Compound, Space group, Case, Theory, Result
CdCaCs2I6, -, "(10-10)-oriented film, about 7 Å thick, with Br for the outermost I", WC, ionization energy 5.42 eV
chromium gallium carbide MAX phase, -, "substitutional Pd impurity at the Ga site, 1 in 8", PBEsol, unit cell dimension a 2.820 angstrom; unit-cell edge length c 12.54 angstrom; average nearest-neighbor distance at the 12-coordinate dopant site 2.747 angstrom; change in average atomic volume 0.431 %
orthorhombic CoTiSi, "Pnma, #62", -, LDA, density of states within about 0.4 eV of the Fermi energy 0.767 states/eV per atom
La2IrGe, -, "(100) film, about 11 Å thick (on the ordered crystal's own axes)", vdW-DF3-opt2, work function 3.55 eV
tetragonal AgPt2, "I4/mmm, #139", "substitutional Au impurity at the Pt site, 1 in 18", PBEsol, density of states within about 0.4 eV of the Fermi energy 0.989 states/eV per atom
rhombohedral GaNiO3, "R-3, #148", "(001) surface, 8.8 Å film", PET-OMat-S (machine-learned potential), surface energy 0.84 J m-2
tetragonal ordered MgRh2Sn0.5Ge0.5, "P4/mmm, #123", "neutral antisite Ge on the Mg sublattice (14-fold site), 32-atom cell, from the pure elements", PBEsol, formation enthalpy 1.04 eV
orthorhombic Ga4Zn3PtSr2, "C222, #21", "substitutional Au impurity at the Zn site (5-fold site), 1 in 9", PET-OMAD-S (machine-learned potential), energy of substitution -0.70 eV
InGaSSe, Pmn21, "(100) surface, 7.8 Å film", HISS, ionization energy 6.20 eV
monoclinic PdVTi3Si3, "Pm, #6", -, r2SCAN+SOC, density of states within about 0.4 eV of the Fermi energy 0.843 states/eV per atom
monoclinic Cd3SSe2, "Cc, #9", "substitutional As impurity at the S site, 1 in 6", r2SCAN+D3(BJ), total spin moment m_s of the cell 1 μ_B; maximum local spin moment 0.336 μ_B
Sr2Bi2O2Se3, C2/m, -, HSE12, computed bandgap 1.87 eV